First-principles data

fully NH-covered TiN(111), with NH on the N sites that continue the bulk lattice, C atom (bonded to O and 2 C, and to Ti of the surface) of intact adsorbed hexafluoroacetylacetone (enol), surface concentration Γ = 1.08 nm⁻² by RPBE ΔSCF on r²SCAN+rVV10 geometries (remark: its lab check passed, but had no case like this; an idealized termination; a bond of the surface opens) -> EB(C 1s) (EF = 0, calibrated to one experimental line) 285.54 eV
4H-silicon carbide, substitutional Tc impurity at the Si site, 4H polytype, charge 0, spin 1/2, on the quasi-cubic site of Si, about C1 symmetry, nucleus: Tc with 4 C at 1.97 to 2.04 Å, part of the defect and with the most spin by r²SCAN on HSE06 geometries (remark: not checked against measurements) -> quadrupole coupling constant CQ of ⁹⁹Tc -34.2 MHz
a-InGaZnO4 with 6.9 surface OH sites per nm², band of the symmetric C-H stretch of CH3 bonded to C (one mode per cell) at the reacting site before the step O-H* + O-ZnEt* → (O)2Zn* + C2H6 (earlier: ZnEt2 binds at O-H and loses Et as C2H6), in-plane cell area of 1.2 nm² by r²SCAN+rVV10 (remark: not checked against measurements; one small patch, and a learned potential made the glass) -> IR intensity per cell with the field normal to the surface 4.4 km/mol
MgO (magnesium oxide) (No. 225), interstitial O, charge -2, Td symmetry, atom: the defect's O, with 4 Mg as neighbours by r2SCAN meta-GGA -> single-atom spring constant k_max along the stiffest direction with all other atoms clamped 27.8 eV/Å², on-site force constant along the intermediate principal axis (all other atoms fixed) 27.7 eV/Å², on-site force constant along the softest direction (all other atoms fixed) 27.4 eV/Å²